We ran PBE on HoMn3InSe6 in P1 and found that its E_form is -0.97 eV/atom. We ran MACE-MPA-0 (machine-learned potential) on PbZn4S5 in I-4m2, No. 119 and found that its E_form is -0.68 eV/atom. We ran vdW-DF-cx on Na4RuIrO6 in C2, No. 5 and found that its E_form is -1.46 eV/atom. When NiGe in P63/mmc, No. 194 is calculated with LDA, the E_form is -0.28 eV/atom.